Computed values

crystal, space group, system, functional, (1-/1+) charge transition level above the VBM [eV], (1-/1+) charge transition level below the CBM [eV]
Sr3In2P4, Pnnm, interstitial H, HSE06, 1.05, 0.28